DFT results

crystal	system	functional	remark	result
H + ScBr3 → HBr + ScBr2 (abstraction, gas phase)	-	ωB97M-V//ωB97X-D3(BJ)	this method missed its lab check on transition metals' reaction enthalpies	ΔH of reaction at 298 K 45.3 kJ/mol; reaction Gibbs energy ΔrG at 100 °C and 1 bar 32.1 kJ/mol; reaction Gibbs energy ΔrG at 200 °C and 1 bar 28.6 kJ/mol; reaction Gibbs energy ΔrG at 300 °C and 1 bar 25.3 kJ/mol; reaction Gibbs energy ΔrG at 400 °C and 1 bar 22.2 kJ/mol
amorphous mixed oxide of indium, gallium and zinc in the atomic proportions 3:1:2	In atom (bonded to 5 O at 2.03 to 2.25 Å), defect-free, quenched sample 6	HSE06 on r2SCAN geometries	such values missed their lab check, which had only other elements; a learned potential made the glass	¹¹⁵In C_Q 131 MHz